Relaxed structures from a DFT study of these cases:
- methoxo(methyl)bis(methylcyclopentadienyl)hafnium adsorbed on bare C54-TiSi2(001)
- the reaction Hf(MeCp)2Me(OMe) → C14H19HfO* + H* (by C-H scission; Hf(MeCp)2Me(OMe) = methoxo(methyl)bis(methylcyclopentadienyl)hafnium) on bare C54-TiSi2(001)
- the reaction Hf(MeCp)2Me(OMe) → Hf(MeCp)2Me* + OMe* (Hf(MeCp)2Me(OMe) = methoxo(methyl)bis(methylcyclopentadienyl)hafnium) on bare C54-TiSi2(001)
- the reaction Hf(MeCp)2Me(OMe) → Hf(MeCp)2(OMe)* + Me* (Hf(MeCp)2Me(OMe) = methoxo(methyl)bis(methylcyclopentadienyl)hafnium) on bare C54-TiSi2(001)

They can include metastable forms and reference structures, such as a clean host or a free molecule. Learned potentials proposed many of the starting structures, and made any amorphous part.

A slab (C14H20HfOSi64Ti32), relaxed in r2SCAN+rVV10 with the first 48 atoms held:
132
Lattice="12.5473 0 0 -1.763 12.492 0 0 0 30" pbc="T T F"
Si 4.962 0.254 6
Ti 2.242 0.781 6
Si 12.07 1.307 6
Si 9.447 1.816 6
Ti 6.727 2.342 6
Si 4.008 2.869 6
Si 1.384 3.377 6
Ti 11.212 3.904 6
Si 8.493 4.43 6
Si 5.869 4.939 6
Ti 3.15 5.465 6
Si 0.43 5.992 6
Si 10.354 6.5 6
Ti 7.634 7.027 6
Si 4.915 7.553 6
Si 2.292 8.062 6
Ti -0.428 8.588 6
Si 9.4 9.115 6
Si 6.776 9.623 6
Ti 4.057 10.15 6
Si 1.338 10.676 6
Si -1.286 11.184 6
Ti 8.542 11.711 6
Si 5.822 12.238 6
Ti 0 0 8.127
Si 9.828 0.527 8.127
Si 7.204 1.035 8.127
Ti 4.485 1.562 8.127
Si 1.765 2.088 8.127
Si 11.689 2.596 8.127
Ti 8.97 3.123 8.127
Si 6.25 3.65 8.127
Si 3.627 4.158 8.127
Ti 0.907 4.684 8.127
Si 10.735 5.211 8.127
Si 8.112 5.719 8.127
Ti 5.392 6.246 8.127
Si 2.673 6.773 8.127
Si 0.049 7.281 8.127
Ti 9.877 7.808 8.127
Si 7.158 8.334 8.127
Si 4.534 8.842 8.127
Ti 1.814 9.369 8.127
Si -0.905 9.896 8.127
Si 9.019 10.404 8.127
Ti 6.299 10.93 8.127
Si 3.58 11.457 8.127
Si 0.956 11.965 8.127
Si 3.562 0.504 10.238
Si 8.058 2.058 10.233
Si 6.298 7.315 10.236
Si 10.814 8.86 10.237
Ti 4.527 12.476 10.231
Si 0.935 1.033 10.304
Ti 10.752 1.557 10.305
Ti 2.699 3.114 10.307
Si -0.013 3.666 10.326
Si 9.868 4.188 10.27
Ti 7.174 4.685 10.319
Si 4.477 5.181 10.281
Si 1.82 5.728 10.322
Ti 11.659 6.252 10.298
Si 8.949 6.802 10.325
Ti 3.615 7.805 10.293
Si 0.876 8.353 10.322
Ti 8.081 9.373 10.256
Si 5.359 9.923 10.271
Si 2.75 10.406 10.252
Ti 0.029 10.941 10.255
Si 9.859 11.444 10.26
Si 7.253 11.931 10.273
Si 5.41 2.557 10.361
Si 10.225 3.014 12.338
Si 7.623 3.16 12.31
Si 6.711 6.219 12.326
Si 11.058 7.653 12.295
Si 3.071 9.226 12.346
Si 11.287 0.107 12.363
Ti 8.573 0.766 12.373
Si 3.233 1.73 12.374
Si 2.253 4.485 12.406
Si -0.437 4.9 12.439
Si 4.142 6.388 12.364
Ti 5.803 8.621 12.385
Si 0.473 9.703 12.414
Ti 10.338 10.132 12.406
Si 7.615 10.652 12.414
Si 5.003 11.212 12.392
Ti 2.283 11.717 12.386
Si -0.428 12.223 12.423
Si 5.856 1.108 12.465
Ti 0.431 2.366 12.534
Ti 9.381 5.457 12.526
Si 8.513 8.149 12.467
Ti 4.897 3.867 12.626
Ti 1.328 7.005 12.572
H 3.705 2.628 13.565
H 0.365 7.756 14.353
O 0.465 2.564 14.515
H 8.415 5.63 14.689
C 1.13 7.056 14.746
H 8.274 2.33 14.836
C 4.931 4.03 14.814
Hf 1.138 4.584 14.823
H 2.046 7.638 14.903
H 5.635 4.839 15.035
C 9.37 5.183 14.983
H 10.689 6.96 14.991
H 5.404 3.08 15.088
H 0.919 0.647 15.154
C 10.55 5.909 15.196
H 11.759 1.127 15.304
C 0.245 1.473 15.403
C 3.691 4.214 15.588
C 9.501 3.907 15.653
H 0.75 6.841 15.745
C 8.46 2.855 15.786
H 2.919 2.15 15.905
C 11.471 5.082 15.926
H 3.631 6.412 15.878
C 2.833 3.207 16.115
H 7.497 3.274 16.088
C 3.199 5.446 16.095
C 10.75 3.872 16.228
H 0.42 1.778 16.434
H 8.756 2.109 16.525
H -0.449 5.539 16.688
H 11.117 3.059 16.838
C 1.918 3.802 17.026
C 2.152 5.191 17.015
H 1.191 3.292 17.641
H 1.642 5.928 17.619

A slab (C14H20HfOSi64Ti32), relaxed in r2SCAN+rVV10 with the first 48 atoms held:
132
Lattice="12.5473 0 0 -1.763 12.492 0 0 0 30" pbc="T T F"
Si 4.962 0.254 6
Ti 2.242 0.781 6
Si 12.07 1.307 6
Si 9.447 1.816 6
Ti 6.727 2.342 6
Si 4.008 2.869 6
Si 1.384 3.377 6
Ti 11.212 3.904 6
Si 8.493 4.43 6
Si 5.869 4.939 6
Ti 3.15 5.465 6
Si 0.43 5.992 6
Si 10.354 6.5 6
Ti 7.634 7.027 6
Si 4.915 7.553 6
Si 2.292 8.062 6
Ti -0.428 8.588 6
Si 9.4 9.115 6
Si 6.776 9.623 6
Ti 4.057 10.15 6
Si 1.338 10.676 6
Si -1.286 11.184 6
Ti 8.542 11.711 6
Si 5.822 12.238 6
Ti 0 0 8.127
Si 9.828 0.527 8.127
Si 7.204 1.035 8.127
Ti 4.485 1.562 8.127
Si 1.765 2.088 8.127
Si 11.689 2.596 8.127
Ti 8.97 3.123 8.127
Si 6.25 3.65 8.127
Si 3.627 4.158 8.127
Ti 0.907 4.684 8.127
Si 10.735 5.211 8.127
Si 8.112 5.719 8.127
Ti 5.392 6.246 8.127
Si 2.673 6.773 8.127
Si 0.049 7.281 8.127
Ti 9.877 7.808 8.127
Si 7.158 8.334 8.127
Si 4.534 8.842 8.127
Ti 1.814 9.369 8.127
Si -0.905 9.896 8.127
Si 9.019 10.404 8.127
Ti 6.299 10.93 8.127
Si 3.58 11.457 8.127
Si 0.956 11.965 8.127
Si 3.557 0.533 10.245
Si 9.843 4.213 10.246
Si 4.488 5.184 10.245
Si 6.305 7.315 10.238
Si 10.806 8.838 10.238
Ti 8.086 9.364 10.222
Si 2.718 10.43 10.247
Si 9.847 11.445 10.247
Ti 4.513 12.486 10.243
Si 0.921 1.048 10.275
Si 8.064 2.051 10.255
Si 5.428 2.542 10.294
Ti 2.698 3.129 10.283
Si -0.033 3.691 10.306
Ti 7.169 4.683 10.315
Si 1.837 5.698 10.325
Ti 11.663 6.253 10.301
Si 8.942 6.809 10.309
Ti 3.612 7.812 10.316
Si 0.907 8.3 10.288
Si 5.358 9.945 10.294
Ti 0.015 10.937 10.342
Si 7.254 11.923 10.316
Ti 10.757 1.555 10.362
Si 3.243 1.745 12.307
Si 10.253 3.106 12.298
Si 7.685 3.189 12.34
Si 6.671 6.19 12.33
Si 4.146 6.323 12.322
Si 11.093 7.657 12.323
Si 5.883 1.21 12.449
Ti 0.444 2.375 12.391
Ti 5.028 3.891 12.405
Si 8.526 8.153 12.437
Ti 5.808 8.625 12.378
Si 3.16 9.348 12.355
Si 0.583 9.473 12.39
Ti 10.361 10.152 12.352
Si 7.704 10.533 12.402
Ti 2.227 11.739 12.386
Si -0.546 12.397 12.439
Si 11.231 0.104 12.487
Ti 8.58 0.768 12.462
Si 2.245 4.395 12.459
Si -0.391 4.929 12.47
Ti 9.347 5.492 12.504
Ti 1.392 6.968 12.514
Si 4.978 11.306 12.469
O 10.234 0.65 13.892
H 1.446 7.86 14.325
H 4.574 4.851 14.502
H 4.86 3.063 14.704
Hf 0.978 4.722 14.749
H 8.313 5.812 14.665
H 2.515 1.838 14.895
H 8.401 2.364 14.92
C 1.633 6.925 14.925
H 10.569 7.19 14.948
C 9.274 5.391 14.966
H 8.29 11.376 14.987
C 10.448 6.136 15.147
C 8.485 12.445 15.14
C 4.517 3.988 15.195
H 2.679 7.028 15.228
C 2.298 2.673 15.543
H 11.225 0.078 15.613
C 9.439 4.12 15.618
H 9.473 0.374 15.78
C 8.403 3.064 15.766
H 7.399 3.492 15.806
C 3.143 3.795 15.753
C 11.39 5.325 15.85
H 1.033 7.175 15.811
H 5.238 4.203 15.986
C 10.707 4.093 16.161
H 0.364 2.081 16.443
C 1.173 2.792 16.381
H -0.47 5.799 16.546
H 8.564 2.486 16.678
C 2.517 4.607 16.738
H 11.093 3.288 16.77
C 1.31 3.985 17.131
H 2.919 5.523 17.146
H 0.623 4.347 17.881

A slab (C14H20HfOSi64Ti32), relaxed in r2SCAN+rVV10 with the first 48 atoms held:
132
Lattice="12.5473 0 0 -1.763 12.492 0 0 0 30" pbc="T T F"
Si 4.962 0.254 6
Ti 2.242 0.781 6
Si 12.07 1.307 6
Si 9.447 1.816 6
Ti 6.727 2.342 6
Si 4.008 2.869 6
Si 1.384 3.377 6
Ti 11.212 3.904 6
Si 8.493 4.43 6
Si 5.869 4.939 6
Ti 3.15 5.465 6
Si 0.43 5.992 6
Si 10.354 6.5 6
Ti 7.634 7.027 6
Si 4.915 7.553 6
Si 2.292 8.062 6
Ti -0.428 8.588 6
Si 9.4 9.115 6
Si 6.776 9.623 6
Ti 4.057 10.15 6
Si 1.338 10.676 6
Si -1.286 11.184 6
Ti 8.542 11.711 6
Si 5.822 12.238 6
Ti 0 0 8.127
Si 9.828 0.527 8.127
Si 7.204 1.035 8.127
Ti 4.485 1.562 8.127
Si 1.765 2.088 8.127
Si 11.689 2.596 8.127
Ti 8.97 3.123 8.127
Si 6.25 3.65 8.127
Si 3.627 4.158 8.127
Ti 0.907 4.684 8.127
Si 10.735 5.211 8.127
Si 8.112 5.719 8.127
Ti 5.392 6.246 8.127
Si 2.673 6.773 8.127
Si 0.049 7.281 8.127
Ti 9.877 7.808 8.127
Si 7.158 8.334 8.127
Si 4.534 8.842 8.127
Ti 1.814 9.369 8.127
Si -0.905 9.896 8.127
Si 9.019 10.404 8.127
Ti 6.299 10.93 8.127
Si 3.58 11.457 8.127
Si 0.956 11.965 8.127
Si 3.569 0.495 10.238
Si 5.39 2.613 10.244
Ti 7.165 4.684 10.234
Ti 3.624 7.809 10.231
Si 5.395 9.854 10.248
Ti 0.037 10.929 10.231
Si 0.933 1.007 10.332
Ti 10.739 1.563 10.281
Si 8.017 2.133 10.292
Ti 2.701 3.125 10.317
Si -0.014 3.634 10.345
Si 4.445 5.262 10.28
Si 1.802 5.809 10.255
Ti -0.88 6.249 10.322
Si 8.964 6.729 10.28
Si 6.36 7.229 10.273
Si 0.881 8.35 10.318
Si 10.803 8.858 10.252
Ti 8.092 9.358 10.31
Si 2.764 10.352 10.272
Si 9.842 11.49 10.278
Si 7.214 11.979 10.263
Ti 4.515 12.474 10.333
Si 9.916 4.138 10.351
Si 3.245 1.614 12.323
Si 2.242 4.688 12.3
Si 11.196 7.743 12.344
Si 11.291 0.242 12.381
Ti 8.388 0.779 12.396
Si 5.752 1.496 12.363
Si 7.588 3.477 12.431
Ti 4.856 3.918 12.359
Si 6.674 5.874 12.421
Si 4.086 6.595 12.434
Si 8.641 7.947 12.369
Ti 5.937 8.529 12.374
Si 3.214 9.065 12.393
Si 0.495 9.706 12.392
Ti 10.3 10.177 12.397
Si 7.579 10.82 12.376
Si 5.043 10.946 12.385
Ti 2.335 11.664 12.367
Si -0.369 12.126 12.438
Si 10.263 2.737 12.505
Si -0.318 4.864 12.458
Ti 0.498 2.334 12.591
Ti 9.483 5.456 12.565
Ti 1.342 7.106 12.58
H 1.718 2.887 14.296
H 7.857 1.56 14.444
H 9.162 0.26 14.455
O 9.721 5.384 14.547
H 1.942 7.958 14.726
C 0.754 2.579 14.755
Hf 11.108 3.787 14.824
H -1.064 9.497 14.846
H 0.804 1.495 14.922
C 8.597 1.002 15.044
H 2.125 5.337 15.042
C 1.122 7.306 15.032
H 7.824 5.943 15.147
C 1.248 5.932 15.252
H 9.079 7.198 15.286
C 8.87 6.131 15.408
C 9.52 1.935 15.747
H 0.828 3.035 15.742
C -0.09 7.759 15.678
H 8.012 0.422 15.763
C -0.582 9.159 15.779
H 11.384 0.742 15.922
C 0.09 5.477 15.964
H 0.231 9.867 15.96
C 10.826 1.625 16.197
H 8.212 3.672 16.164
C 9.153 3.17 16.33
C -0.674 6.66 16.263
H 9.037 5.853 16.449
H 11.234 9.256 16.583
H 0.2 4.691 16.706
H 10.983 6.696 16.873
C 11.242 2.643 17.081
C 10.214 3.609 17.158
H -0.363 2.676 17.607
H 10.24 4.509 17.754
